- CaNi4P2 (P42/mnm): r²SCAN resistivity times mean free path along worst axis 15.8 ×10⁻¹⁶ Ω m²
- Cu2 Gd1 La3 O8 (P4mm, no. 99): r²SCAN volume 13.9 Å³ per atom
- Ta3SeI3Br4 (P3m1): r2SCAN+rVV10 energy of formation -0.85 eV per atom
- In3 N3 Ti4 V2 (C2/c, no. 15): r²SCAN nearest neighbours (Ti–N) 2.06 Å, nearest neighbours (V–N) 2.06 Å, nearest neighbours (V–In) 2.94 Å
- Ag3 Y1 Zn8 (P3m1, no. 156): r²SCAN unscreened plasma energy of free electrons 4.02 eV, least unscreened plasma energy over polarisations 3.79 eV, lowest plasmon 11.83 eV, plasmonic quality −ε1/ε2 at 633 nm 0.60, sunlight absorbed by an opaque piece 32 %, daylight through a 10 nm film 21 %
- Al1 Ba1 Ga1 Te4 (P4/nbm, no. 125): r2SCAN+rVV10 elastic constant (C11) 40.1 GPa, elastic constant (C12) 16.7 GPa, elastic constant (C13) 15.5 GPa, elastic constant (C33) 64.4 GPa, elastic constant (C44) 16.0 GPa, elastic constant (C66) 14.6 GPa
- Ca1 F5 Fe1 (P21/c, no. 14): r2SCAN+U electron density of states mass 47 m_e, effective density of conduction states at 300 K 8.1e+21 per cm³, distance to the next conduction band of its spin 0.00 eV, hole mass 10 m_e, hole density of states mass 11 m_e, effective density of valence states at 300 K 9.6e+20 per cm³
- Mg1 Sr2 Zn7 (P-4m2, no. 115): r²SCAN (remark: metallic, and in good metals electrons carry most of the heat) electronic thermal conductivity by Wiedemann Franz at 300 K 35 W/(m K), bulk over shear modulus 2.21, longitudinal sound speed 3.95 km/s, transverse sound speed 2.10 km/s, mean sound speed 2.34 km/s, Debye temperature 253 K, minimum lattice thermal conductivity 0.60 W/(m K)